compound  case  method  remark  result
(101) surface of α-cristobalite SiO2 with a single-silanol density of 4.9 nm⁻²  etch step (*O)3Sn(OH) + HF(g) → (*O)3SnF + H2O(g) (HF replacing OH; Sn in place of the reacting Si atom), 1.63 nm² cell  r2SCAN+rVV10  -  ΔZPE of reaction (isolated reactants to isolated products) 0.00 eV
Mo(110)-(2×1)-O (θ = 1/2, 3-fold hollow sites)  I atom (bonded to Si, and to Mo of the surface) of intact adsorbed SiH2I2, coverage 0.89 per nm²  PBEsol ΔSCF on r2SCAN+rVV10 geometries  its lab check passed, but had no case like this; at best metastable, as a reacted form is lower  I 3d5/2 BE (vs. EF, one-point calibration to experiment) 620.49 eV
4H-carborundum  Ir interstitial (Ir_i), net spin 1 μB at charge 0 and 0 μB at charge -1  DD-r2SCAN  such values missed their lab check  spectral width of the emission at T = 0 K (e⁻ capture, initial q = 0) 0.34 eV; full width at half maximum of the emission band at 0 K for hole capture at charge -1 0.32 eV
otherwise Cl-covered Si(001)-2×1  reaction SiH3Cl(g) → SiH3* + Cl* (dissociative adsorption) at the two atoms of one dimer (bare Si and bare Si), 2.36 nm² cell  r2SCAN+rVV10  its k-points omit Γ, so the gap may be too wide  E_HOMO (slab, vs. vacuum, before reaction) -6.06 eV; vacuum-aligned lowest empty level of the slab before the surface reaction -4.90 eV
Si–O bond cleavage in Si(OSiH3)2F-OSiH3 (a cluster model of SiO2) by HF in aqueous solution  3 further explicit waters, etchant at 1 mol/L, associative path  DLPNO-CCSD(T)/CBS//B3LYP-D4 plus ωB97M-V/SMD solvation  this method missed its lab check  Gibbs free energy of activation ΔG‡ at 25 °C for the greatest climb from the reactants or any previously reached minimum 51.4 kJ mol⁻¹; decadic logarithm of the Eyring–Polanyi rate per bond in s⁻¹ at 25 °C with etchant at 1 mol dm⁻³ 3.8
AbbA AcB-stacked antiparallel heterobilayer of SnSe2 on GaSe  sites lettered from the bottom, anions in capitals, strained to a common lattice  HSE06-D3(BJ) on r2SCAN+rVV10 geometries  not checked against measurements  ΔV (top vacuum − bottom vacuum) -24.2 mV
Si–Si scission by OH⁻(aq) at SiF-Si in the Si(100) cluster model (dimer backbond, H-terminated Si9 cage)  3 further explicit waters, etchant at 1 mol/L, associative path  ωB97M-V/SMD//B3LYP-D4  this method missed its lab check  ΔE‡_elec(gas) contribution to ΔG‡ (25 °C) -71.6 kJ mol⁻¹; continuum solvation contribution to the Gibbs energy of activation at 25 °C 52.9 kJ mol⁻¹; ZPE contribution to ΔG‡ at 25 °C 0.5 kJ mol⁻¹; thermal enthalpy correction to ΔG‡ (excluding ZPE) at 25 °C -0.9 kJ mol⁻¹; entropy term (-TΔS) of the free energy barrier at 25 °C 57.3 kJ mol⁻¹
aqueous reaction of [GeF3(OH)2]⁻ with H2O to give [GeF3(OH)3]²⁻ and H⁺  -  ωB97M-V/SMD//B3LYP-D4 with 12 explicit outer waters  this method missed its lab check; the method's mean absolute error on like measurements is 1.6 log units  pKa value at 25 °C 5.6; standard Gibbs energy of reaction (ΔrG°) at 25 °C 32.0 kJ mol⁻¹